{"formula": "rhombohedral AlOZr6", "sg": "R-3", "xc": "DFT (r2SCAN)", "phonon resistivity ρph perpendicular to c at room temperature [μΩ-cm]": 133.7, "phonon-limited electrical resistivity ρc at room temperature [μΩ-cm]": 74.88, "electron-phonon coupling parameter": 0.600, "electron mean free path at room temperature [nm]": 1.881}
{"formula": "YZnCuSi2", "sg": "I-4m2", "xc": "DFT (r2SCAN)", "phonon resistivity ρph perpendicular to c at room temperature [μΩ-cm]": 27.48, "phonon-limited electrical resistivity ρc at room temperature [μΩ-cm]": 24.67, "electron-phonon coupling parameter": 0.324, "electron mean free path at room temperature [nm]": 9.332}
{"formula": "Ti4GaGe", "sg": "P4/mmm", "case": "on the lattice of V4GaGe", "xc": "DFT (r2SCAN)", "phonon resistivity ρph perpendicular to c at room temperature [μΩ-cm]": 46.89, "phonon-limited electrical resistivity ρc at room temperature [μΩ-cm]": 40.34, "electron-phonon coupling parameter": 0.367, "electron mean free path at room temperature [nm]": 4.169}
{"formula": "tetragonal AlCuLaSi2", "sg": "I4mm", "case": "keeping the LaPtAlSi2 lattice", "xc": "DFT (r2SCAN)", "phonon resistivity ρph perpendicular to c at room temperature [μΩ-cm]": 16.77, "phonon-limited electrical resistivity ρc at room temperature [μΩ-cm]": 62.73, "electron-phonon coupling parameter": 0.481, "electron mean free path at room temperature [nm]": 8.847}
{"formula": "hexagonal Al5Rh3", "sg": "P-6m2", "xc": "DFT (r2SCAN)", "phonon resistivity ρph perpendicular to c at room temperature [μΩ-cm]": 14.76, "phonon-limited electrical resistivity ρc at room temperature [μΩ-cm]": 9.382, "electron-phonon coupling parameter": 0.339, "electron mean free path at room temperature [nm]": 10.65}
{"formula": "ZrNi2Cu", "sg": "I-4m2", "xc": "DFT (r2SCAN)", "phonon resistivity ρph perpendicular to c at room temperature [μΩ-cm]": 7.012, "phonon-limited electrical resistivity ρc at room temperature [μΩ-cm]": 19.36, "electron-phonon coupling parameter": 0.147, "electron mean free path at room temperature [nm]": 18.20}
{"formula": "tetragonal CoRu2Ta", "sg": "P4/mmm", "xc": "DFT (r2SCAN)", "phonon resistivity ρph perpendicular to c at room temperature [μΩ-cm]": 13.49, "phonon-limited electrical resistivity ρc at room temperature [μΩ-cm]": 13.91, "electron-phonon coupling parameter": 0.540, "electron mean free path at room temperature [nm]": 5.535}
{"formula": "tetragonal C3NbTaTi", "sg": "P4mm", "xc": "DFT (r2SCAN)", "phonon resistivity ρph perpendicular to c at room temperature [μΩ-cm]": 24.76, "phonon-limited electrical resistivity ρc at room temperature [μΩ-cm]": 21.84, "electron-phonon coupling parameter": 0.772, "electron mean free path at room temperature [nm]": 4.163}